Simulation summary

Compound & Symmetry & Case & Theory & Calculated min. direct gap [eV] \\
\hline
BaSrTe$_2$ & P4/mmm & 1 GPa & GLLB-SC & 3.214 \\
CsKLi$_2$ZrSe$_4$ & P2 & [100] axis strained by -3%, remaining dimensions unchanged & HSE06 & 3.428 \\